bare (001) face of TiSi2 in the C54 structure (Strukturbericht notation), tetrakis(dimethylamido)hafnium adsorbed on a full inhibitor layer of acetic acid (bound by AcOH → C2H3O2* + H*; 3.2 per nm²), less one molecule per cell,, 1.57 nm² cell
functional: rev-vdW-DF2//r2SCAN+rVV10
remark: not checked against measurements; the slab has a lower form
non-dissociative adsorption energy (negative if bound): -1.50 eV

the reaction MoF* + H* → Mo* + HF* on Mo(110)
functional: RPBE//rev-vdW-DF2
remark: the saddle is only one stage's, and another may be higher; DFT didn't follow the whole path; the top lies below the separated reactants or products
ETS − EIS, with the reactants adsorbed separately as the initial state: 1.79 eV

methylated amorphous SiO2 (a model of SiOCH), with 2.8 Si-CH3 and 1.4 OH per nm², reaction [C4H9O3P]H* + Ru(EtCp)2 → [C4H9O3P]Ru(EtCp)* + EtCpH (Ru(EtCp)2 = bis(ethylcyclopentadienyl)ruthenium) at a full inhibitor layer of butylphosphonic acid (bound by BuPO3H2 + OH* → PC4H10O3* + H2O; 0.7 per nm²), 1.45 nm² cell, gas at 10 Pa
functional: transition-state theory on r2SCAN+rVV10
remark: not checked against measurements; one patch of a glass that a learned potential made; the slab may have a lower form; with estimated vibrations
activation energy for reaction out of the adsorbed state from the Arrhenius equation at 250 °C: 1.95 eV
log₁₀ of the Arrhenius prefactor for the surface reaction starting from the adsorbed state, in s⁻¹, at 250 °C: 13.2
log10 of the first-order rate constant for reaction of the adsorbed species, in s⁻¹, at 250 °C: -5.6
decadic logarithm of the reverse reaction rate constant, k in s⁻¹, at 250 °C: 5.3
Arrhenius activation energy for desorption of the gaseous product at 250 °C: 1.26 eV
log10(ν_des / s⁻¹) of the gaseous product at 250 °C: 19.2

amorphous In-Ga oxide (In:Ga = 1:2), O atom (bonded to 2 In and 1 Ga; 3.96 Å from the defect) at an O vacancy (charge +2; the missing O was bonded to 2 In and 1 Ga; nearest metals Ga at 2.1 Å, In at 2.4 Å, In at 2.7 Å, Ga at 3.0 Å and Ga at 3.4 Å)
functional: LAK on r2SCAN geometries
remark: such values missed their lab check; a learned potential made the glass
¹⁷O quadrupolar coupling constant C_Q: 3.43 MHz

Ag3Pt (space group #221), r2SCAN structure
functional: LAK + Boltzmann transport with a constant mean free path
remark: the same calculation in r2SCAN missed its lab check
apparent carrier concentration from the magnitude of the mean Hall coefficient at 295 K: 10.5 ×10²² cm⁻³
Hall mobility at 295 K divided by the mean free path in nm: 0.557 cm² V⁻¹ s⁻¹

gaseous Co(SiCl3)(CO)⁺, rearranged, cation of: carbonyl(trichlorosilyl)cobalt
functional: ωB97M-V//ωB97X-D3(BJ)
ground-state spin multiplicity (2S + 1): 2

N-transfer step from adsorbed NHN to the Ir(211) surface, NHN* → NH* + N*
functional: harmonic transition-state theory on rev-vdW-DF2
remark: this method missed its lab check on barriers
log10 of the forward rate constant in s⁻¹ at 200 °C: 6.3
log10 of the forward rate constant in s⁻¹ at 300 °C: 7.4
log10 of the forward rate constant in s⁻¹ at 400 °C: 8.1
common logarithm of the rate constant of the back reaction in s⁻¹ per site, at 300 °C and unit coverages: -2.8

gas-phase reaction Si(CH3)2(N(CH3)2)2 + B(OH)(OSiH3)2 → Si(CH3)2(N(CH3)2)(OB(OSiH3)2) + HN(CH3)2, second reactant: a molecular model of boron's hydroxyl; surface modeled: silica
functional: r2SCAN-D4//ωB97X-D3(BJ)
remark: not checked against measurements
ΔH_rxn at 298 K: -60.4 kJ/mol